[LAK on r²SCAN geometries] InGaZnO4 (amorphous), O atom (bonded to 2 In and 1 Zn; 3.00 Å from the defect) at interstitial H (charge -1; as a hydroxyl; nearest metals Zn at 2.4 Å, Zn at 2.4 Å, Zn at 2.5 Å, In at 2.7 Å and Ga at 2.8 Å) (remark: such values missed their lab check; a learned potential made the glass; metals trap two of the electrons, and in HSE06 such forms are almost never as stable as charge +1; includes a lasting rearrangement of the glass): ¹⁷O C_Q = 4.47 MHz